Calculated properties

Calculations on the Sm-Pd-Hg compound SmPdHg [P-62m] with r²SCAN yield a formation energy from the elements of -0.78 eV/atom. Calculations on Ca2Au2InAl3 [Cm] with r²SCAN yield a L* value of 78, a CIELAB a* of 2, a b* value of -4 and a colour coordinate C* (CIELAB) of 5. With r2SCAN+rVV10, we obtain for Al1 As1 Ge1 Sr2 [P2_1/m] a nearest-neighbour Al–As distance of 2.36 Å, a nearest-neighbour Al–Ge distance of 2.53 Å and a nearest-neighbour Sr–As distance of 3.00 Å. With r²SCAN, we obtain for lead bismuth oxide (Pb2Bi2O7) [Cm] a volume of 14.6 Å3/atom. With r2SCAN+rVV10, we obtain for Br1 Cu1 O2 Ra2 [R-3m] a magnitude of e²qQ/h at the Br site of 11.4 MHz and a highest pure quadrupole resonance frequency of bromine of 5.70 MHz. Calculations on the Ti-Pt-Al compound Ti4Pt5Al [P4/mmm] with r²SCAN yield a Ti 3d projected DOS at the Fermi level (states/eV per Ti atom) of 1.16, a Pt 5d projected DOS at the Fermi level (states/eV per Pt atom) of 0.23 and an Al 3p projected DOS at the Fermi level (states/eV per Al atom) of 0.29. Calculations on Sr2Ag2RuO6 [C2/m] with r²SCAN yield a volume of 17.9 Å3/atom. With r²SCAN, we obtain for LaP7 [P21/c] an electron density-of-states effective mass of 2.0 m0, an effective conduction band density of states (300 K) of 7.2e+19 per cm³, an energy difference between the first and second conduction bands of 0.00 eV, a hole effective mass of 1.5 m0, a hole density-of-states effective mass of 3.4 m0 and an effective density of states in the valence band at room temperature of 1.5e+20 per cm³.